## RbMn2AlO6 [P1]
r2SCAN+rVV10 results
formation energy: -2.43 eV per atom

## GaAl3N4 [I-42m, #121]
r²SCAN results
formation energy: -1.37 eV per atom

## CaMgTe2 [P3m1, #156]
r2SCAN+rVV10 results
formation energy: -1.36 eV per atom

## CsFeO2 [Pnma, #62]
GGA-PBE results
formation energy: -1.50 eV per atom

## filled skutterudite SrFe4Sb12
r²SCAN results
formation energy: -0.10 eV per atom

## SrCuFeS3 [Cmcm]
r²SCAN results
formation energy: -1.05 eV per atom

## beta-Tl3VO4 [Imm2, #44]
GGA-PBE results
formation energy: -1.55 eV per atom

## Li2CuN [P6/mmm, #191]
HSE results
formation energy: -0.29 eV per atom

## CoAl3O6 [R3]
r²SCAN results
formation energy: -2.79 eV per atom

## CsBe2F5 [P31m, #157]
GGA-PBE results
formation energy: -3.19 eV per atom

## Gd4Cu5Zn3 [Pm]
GGA-PBE results
formation energy: -0.31 eV per atom

## ReGaGe [I4mm, #107], NM calculation
r²SCAN results
formation energy: -0.03 eV per atom

## CsKCrI4 [P42/mmc]
r²SCAN results
formation energy: -1.23 eV per atom

## YBiO2Br2 [P4mm, #99]
r2SCAN+rVV10 results
formation energy: -2.28 eV per atom

## PtAg3 [R-3m]
r²SCAN results
formation energy: -0.04 eV per atom

## Cd2CrO4 [Fd-3m]
r2SCAN+U results
formation energy: -1.55 eV per atom

## SrAlSnH [P63mc]
r²SCAN results
formation energy: -0.46 eV per atom

## Li2O [P-62m, #189]
r²SCAN results
formation energy: -1.87 eV per atom
experimental value: Li2O (Fm-3m): formation enthalpy -596.9 kJ/mol (298 K)

## Lu5Ir6Ge6 [Im-3m]
r²SCAN results
formation energy: -0.86 eV per atom

## Ta2Ni3 [P4/mmm, #123]
r²SCAN results
formation energy: -0.28 eV per atom

## 1T-TiS2 [P-3m1, #164]
r2SCAN+rVV10 results
formation energy: -1.51 eV per atom
experimental value: formation enthalpy -407.1 kJ/mol (hexagonal, 298 K)

## SrMn4O5 [P-1]
r2SCAN+U results
formation energy: -2.13 eV per atom

## Th2CH3 [P-3m1, #164]
r²SCAN results
formation energy: -0.60 eV per atom

## calcite CaCO3 [R-3c]
HSE results
formation energy: -2.35 eV per atom
experimental value: formation enthalpy -288.4 kcal/mol, or -2.501 eV/atom (298 K)

## RuPd2 [P4/nmm, #129]
GGA-PBE results
formation energy: 0.03 eV per atom

## Na2BaSi2N4 [C2, #5]
HSE results
formation energy: -0.87 eV per atom

## UAsTe [P4/nmm, #129]
r2SCAN+rVV10 results
formation energy: -0.98 eV per atom

## HgBF4 [P-6m2]
r²SCAN results
formation energy: -2.48 eV per atom

## TlPdF6 [P42/m]
r²SCAN results
formation energy: -1.67 eV per atom

## KAgTe2 [I4/mmm, #139]
r2SCAN+rVV10 results
formation energy: -0.58 eV per atom

## NiHPO4·4H2O [P1]
GGA-PBEsol results
formation energy: -1.24 eV per atom

## RbOH [P2_1/m, #11]
r2SCAN+rVV10 results
formation energy: -1.43 eV per atom
experimental value: formation enthalpy -98.9 kcal/mol (298 K)